- GaP (gallium phosphide) (space group R-3m), under biaxial strain of -0.8% in the (10-10) plane: mBJ hole mass (harmonic mean over directions) 0.320 m_e; vs measured: unstrained GaP (F-43m): hole mass 0.5 m_e (mean value)
- HfSi2O6 (space group C222): PBEsol (remark: doubtful) hole mass (harmonic mean over directions) 1.957 m_e